Calculated properties

Within PET-OMAD-S (machine-learned potential), Ti3Ru2Cu (space group I4/mmm) (I4/mmm order with 67% unlike pairs) is found to have a volume of 14 Å^3/atom.

Within DFT-r2SCAN, ordered Hf0.5Zr0.5O2 (space group I41/amd) is found to have a volume of 11 Å^3/atom.